DFT results

[r2SCAN+rVV10] Al₃Fe(111) surface (space group No. 136), ISPIN = 1: work function φ = 4.29 eV
[r2SCANh] PbMg7Hg4Zn4S16 (space group I-4), no spin: computed band gap E_g = 1.42 eV
[r²SCAN] CoFe₇(110) surface (space group No. 229): O adsorption energy (r2SCAN) = -1.142 eV
[r²SCAN] Li₂CsCl₃ (space group No. 60): high-frequency dielectric constant ε_∞ (r2SCAN) = 2.48
[r²SCAN] Ni₆NaGe₄ (space group No. 187): COOH adsorption energy (r2SCAN) = -2.01 eV, r2SCAN adsorption energy difference (COOH minus HCOO) = 0.649 eV
[r²SCAN] K2SiN2 (space group Ibam): bulk modulus B = 47 GPa
[r²SCAN] Zn2VN3 (space group Cmc21): bulk modulus B = 171 GPa
[BEEF-vdW, on RPBE's structures] Co₂B(211) surface (space group No. 140): BEEF-vdW oxygen adsorption energy E_ads = -0.64 eV
[HSE06 with spin-orbit coupling] Bi₂Au (space group No. 205): computed band gap E_g = 0.00 eV
[GGA-PBEsol] Sr7Mg16PtP16 (space group Cm): magnetic moment per atom = 0.00 Bohr magnetons per atom
[r2SCAN+U] ReO3-type UO₃, element: O: O vacancy formation energy E_vac at the surface = 2.15 eV
[r2SCAN+rVV10] CdAlSbTe (space group R3m): bulk modulus B = 42 GPa
[r²SCAN] Th4As3S (space group P2/c): magnetic moment per atom = 0.00 Bohr magnetons per atom
[r2SCAN+rVV10] CdI2-type TiTe₂: E_exf = 22.48 meV Å⁻²
[r2SCAN+rVV10] α-TiNI (space group Pmmn): shear modulus μ = 33 GPa, elastic modulus (E) = 81 GPa
[r²SCAN] YSr₅O₆(001) surface (space group No. 12): surface energy γ = 0.55 J/m^2
[the study of a defect (r2SCAN, against HSE06's band edges)] baddeleyite (ZrO₂), silver at the zirconium position (AgZr): ΔH_f of the defect at E_F = E_VBM + E_g/2 in its most favorable growth limit = 2.40 eV
[r²SCAN] CrZr₅Sb₂(110) surface (space group No. 140): surface energy γ = 1.29 J/m^2
[HSE] LuI₃ (space group No. 194): computed band gap E_g = 2.83 eV; vs experimental value: LuI3 (R-3): band gap 4.2 eV
[r2SCAN+rVV10] K4MgF6 (space group R-3c), (01-12) surface: surface energy γ = 0.58 J/m^2
[r²SCAN] SnCu₄Nb (space group No. 216), ISPIN = 1: atomic volume = 14.1 Å3/atom
[GGA-PBEsol] VFe2B4 (space group Immm): magnetic moment per atom = 0.32 Bohr magnetons per atom
[the study of doping limits (r2SCAN, against HSE06's band edges)] Ti₃Na₂O₇ (space group No. 11): E_pin(p-type) − E_VBM = 1.99 eV
[r2SCAN+rVV10] SnIn₅Sb₃Te (space group No. 1): mass density = 5.60 g cm⁻³, formation energy with respect to competing phases = 10 meV atom⁻¹, cohesion energy = 2.96 eV atom⁻¹
[r²SCAN] Mn₃MoB₄ (space group No. 6): magnetic moment per atom = 0.91 Bohr magnetons per atom
[r²SCAN] Zr₄HfN₅ (space group No. 87), carbon interstitial (Cᵢ): E_b of one added C atom = -3.89 eV, volume occupied by a single inserted C atom = 11.0 Å³, Δμ_tot of the cell upon incorporation of a single C atom = 0.00 Bohr magnetons
[the study of adsorption in BEEF-vdW (on RPBE's structures)] SrNi2Ge2 (space group I4/mmm), (103) surface: BEEF-vdW ensemble uncertainty in the H adsorption energy = 0.10 eV, BEEF-vdW ensemble uncertainty in the S adsorption energy = 0.15 eV, BEEF-vdW ensemble uncertainty in the adsorption energy difference between H and S = 0.14 eV
[the study of adsorption in BEEF-vdW (on RPBE's structures)] gamma-CuTi(001) surface (space group No. 129): BEEF-vdW ensemble uncertainty in the H adsorption energy = 0.08 eV, BEEF-vdW ensemble uncertainty in the S adsorption energy = 0.20 eV, BEEF-vdW ensemble uncertainty in the adsorption energy difference between H and S = 0.17 eV
[GGA-PBEsol] Sc₄BiSe₃ (space group No. 47): magnetic moment per atom = 0.00 Bohr magnetons per atom
[GW (G₀W₀@r2SCAN)] RhBaF₅ (space group No. 15), start: r²SCAN: computed band gap E_g = 3.74 eV
[r²SCAN] Au₃CsSi₂ (space group No. 191): atomic volume = 22.5 Å3/atom
[r²SCAN] WMn₃O₆ (space group No. 146): bulk modulus B = 143 GPa